1. alpha-lithium iodate, pressure: 2.5 GPa: GGA-PBEsol (remark: without LO-TO splitting) highest phonon wavenumber at q = 0 (without LO–TO splitting) 780 cm-1; vs experiment: LiIO3 (P63) at ambient pressure: highest zone-centre phonon 848 cm⁻¹ (single crystal, E1 polar mode, Raman)
2. lead metaniobate (PbNb2O6) (C2/m, #12): r²SCAN bulk elastic modulus 97 GPa
3. tetrapalladium sulfide (Pd4S) (P-421c, #114), +1.2% strain applied along the [100] axis: PET-OMat-S (machine-learned potential) E_strained − E_unstrained 0.816 meV atom⁻¹, uniaxial stress (tension positive) 1.448 GPa
4. SbAsS2F2 (Pmn21): HSE06+D3(BJ) (remark: without LO-TO splitting) highest phonon wavenumber at q = 0 (without LO–TO splitting) 409 cm-1
5. MgZn5S3Se3 (P3m1, #156): HLE17 conduction-band effective mass 0.21 m_0
6. BaMn2Sb2 (I4/mmm, #139), +3% strain applied along the [100] axis: LDA (remark: not the ground state) total magnetic moment per atom 1.3 μB per atom
7. LaYOs4 (F-43m): r²SCAN E_form -0.1 eV per atom
8. GaAlB2N4 (Cm, #8), (100)-plane biaxial strain: -0.8%: GGA-PBEsol average volume per atom 8 Å³/atom
9. Zr4Te3S (Pm): MACE-MPA-0 (machine-learned potential) Debye temperature Θ_D from the average sound velocity 290.6 K
10. Lu4N3 (I4/mmm): r2SCAN+SOC average volume per atom 15 Å³/atom
11. aluminum nitride (AlN) (P42/mnm, #136), uniaxially strained by +3% along [110], zero transverse strain: PBEsol+D3(BJ) calculated E_g 3.7 eV; vs experiment: unstrained AlN (phase not stated): band gap 6.2 eV (298 K, second group's measurement, ±0.1 eV, optical absorption)
12. calcium chloride (CaCl2) (P-3m1, #164): DD-RSH-CAM calculated E_g (direct) 8.719 eV; vs experiment: CaCl2 (Pnnm): band gap 10.5 eV (single crystal, XPS and quantum yield)
13. Pt2SeS (Fmmm, #69): r2SCAN+rVV10 (remark: doubtful: it includes the strain energy of another functional's geometry) E_form -0.4 eV per atom
14. InAl4Sb2P3 (Cm): LDA (VWN) (remark: doubtful: it includes the strain energy of another functional's geometry) formation energy referenced to the Cm phases of InAl4Sb5 and InAl4P5 43.43 meV atom⁻¹
15. vacancy-ordered double perovskite Cs2ZrBr6 (Fm-3m): LDA (remark: doubtful) conduction-band effective mass 1.68 m_0
16. LiSrZnF6 (P312, #149), (0001) plane strained biaxially by +1.5%, remaining dimensions unchanged: MACE-MPA-0 (machine-learned potential) lowest zone-center optical phonon frequency (negative if imaginary) 84.68 cm-1